monoclinic Bi1 H1 S2 in C2/m, No. 12 by HSE06+D3(BJ) -> harmonic mean of the directional hole effective masses 0.229 mₑ, max. Γ phonon freq. (computed cell) 2641 cm⁻¹
cubic As1 Au1 Ba1 Sr1 in F-43m, No. 216 by TM -> harmonic mean of the directional hole effective masses 0.218 mₑ
trigonal Hf1 O6 Sn1 Ti1 in P312, No. 149 by DFT-PBEsol -> harmonic mean of the directional hole effective masses 1.189 mₑ, G_VRH 105.7 GPa, Hill Young's modulus EH 270.1 GPa, max. Γ phonon freq. (computed cell) 708.8 cm⁻¹, energy of mixing ΔE_mix (reference states: Ti2SnO6 and Hf2SnO6, both in space group P-31m) 11.18 meV/atom, Hill-averaged Poisson ratio 0.278
Cs2SeCl4Br2 in I4/mmm by HLE16 -> harmonic mean of the directional hole effective masses 2.936 mₑ
rhombohedral ordered Cd0.6Mg0.4Se0.4Te0.6 in R3m, No. 160 by r2SCAN+D3(BJ) -> harmonic mean of the directional hole effective masses 0.370 mₑ
rhombohedral ordered MgAl0.5Ga1.5O4 in R-3m, No. 166 by DFT-PBEsol -> harmonic mean of the directional hole effective masses 1.410 mₑ, G_VRH 82.27 GPa, Hill Young's modulus EH 214.0 GPa, C11 315.0 GPa, C12 127.3 GPa
rhombohedral ordered Mg0.8Zn0.2O in R-3m, No. 166 by DFT-PBEsol -> harmonic mean of the directional hole effective masses 1.172 mₑ, G_VRH 107.9 GPa, Hill Young's modulus EH 265.9 GPa, C11 327.7 GPa, C12 90.10 GPa
cubic F6 In1 La1 in Fm-3m, No. 225 by DFT (r2SCAN) (remark: doubtful) -> harmonic mean of the directional hole effective masses 1.431 mₑ
Na2KPS4 in I-42m by DFT (LDA) -> harmonic mean of the directional hole effective masses 1.295 mₑ
monoclinic O6 Pb1 Ta2 in C2/m, No. 12 by LDA+U (remark: doubtful) -> harmonic mean of the directional hole effective masses 0.701 mₑ
monoclinic Bi1 K2 S3 Se1 Y1 in Pm, No. 6 by hybrid DFT (HSE06) (remark: doubtful) -> harmonic mean of the directional hole effective masses 0.618 mₑ
monoclinic ordered CsK0.5Rb0.5AuP in Pm, No. 6 by r2SCAN+D3(BJ)-ATM -> harmonic mean of the directional hole effective masses 1.399 mₑ, max. Γ phonon freq. (computed cell) 309.4 cm⁻¹, energy of mixing ΔE_mix (reference states: CsRbAuP and CsKAuP, both in space group P21/m) 1.505 meV/atom
hexagonal Cd1 Pb1 S1 Se1 in P63mc, No. 186 by DFT (LDA) -> harmonic mean of the directional hole effective masses 0.688 mₑ
cubic K1 Rb1 Se1 in F-43m, No. 216 by rSCAN (remark: doubtful) -> harmonic mean of the directional hole effective masses 2.822 mₑ
orthorhombic Au1 Ca1 Cs1 Te2 in Cmme, No. 67 by r2SCAN+rVV10 -> harmonic mean of the directional hole effective masses 0.899 mₑ
tetragonal N2 Si1 Sr1 in I-42d, No. 122 by mBEEF -> harmonic mean of the directional hole effective masses 1.282 mₑ